At the DFT (r2SCAN) level, B trapped at a vacancy of Ni in NiSi [#62] (B with 4 Si and 1 Ni neighbors) shows a lowest of the three local vibrational mode energies of B (host atoms fixed) of 52 meV, a second-lowest of the three local vibrational mode energies of B (host atoms fixed) of 71 meV and an energy of the highest of the three local vibrational modes of B in a frozen host lattice of 74 meV.
According to DFT (r2SCAN), interstitial B in NiAl [Pm-3m] (most stable site, B next to 2 Ni and 4 Al) has a lowest of the three local vibrational mode energies of B (host atoms fixed) of 70 meV, a second-lowest of the three local vibrational mode energies of B (host atoms fixed) of 70 meV and an energy of the highest of the three local vibrational modes of B in a frozen host lattice of 112 meV.
According to DFT (r2SCAN), B interstitial migration in TiC [#225] (rate-limiting transition state for 3D diffusion, B adjacent to 2 C) has a ħω of B (softer of two modes perpendicular to the path, fixed host) of 121 meV and a higher vibrational energy ħω of B perpendicular to the migration path (host atoms fixed) of 144 meV.
At the DFT (r2SCAN) level, B trapped at a vacancy of Co in CoAl [Pm-3m] (B next to 8 Al and 6 Co) (remark: run without spin, though r2SCAN would give the crystal moments) shows a lowest of the three local vibrational mode energies of B (host atoms fixed) of 33 meV, a second-lowest of the three local vibrational mode energies of B (host atoms fixed) of 33 meV and an energy of the highest of the three local vibrational modes of B in a frozen host lattice of 33 meV.